First-principles data

Formula & Symmetry & System & Functional & Remark & Highest phonon wavenumber at q = 0 (without LO–TO splitting) [1/cm] \\
\hline
Mn$_{2}$PtGe & P4/mmm & -3.6% uniaxial strain along [100] & DFT (PBEsol) & without LO-TO splitting & 278 \\